DFT results

formula & symmetry & functional & rigidity modulus [GPa] & Young's modulus [GPa] \\
\hline
monoclinic Ho$_{2}$Te$_{3}$ & C2/m & r²SCAN+D4 & 16 & 40 \\